formula; theory; remark; result
P-4m2 AlInP2(100) [zincblende (110)] on P63/mmc InSe(0001); r2SCAN+rVV10 with HSE06 band edges; -; "valence band offset (AlInP2 relative to InSe) -0.0679 eV; conduction band offset (AlInP2 relative to InSe) 0.997 eV"
hexagonal BN(0001) on top of orthorhombic ScAlN2(010) [wurtzite (10-10)]; r2SCAN+rVV10 with HSE06 band edges; -; "valence band offset (BN relative to ScAlN2) -1.86 eV; conduction band offset (BN relative to ScAlN2) -0.558 eV"
monoclinic NdS2(100) on top of tetragonal ZrO2(001); r2SCAN+rVV10 with HSE06 band edges; 4f levels left out; "valence band offset (NdS2 relative to ZrO2) 2.82 eV; conduction band offset (NdS2 relative to ZrO2) -1.85 eV"
F-43m CdTe(110) on I41/amd ScVO4(101); r2SCAN+rVV10 with HSE06 band edges; -; "valence band offset (CdTe relative to ScVO4) 2.58 eV; conduction band offset (CdTe relative to ScVO4) -0.266 eV"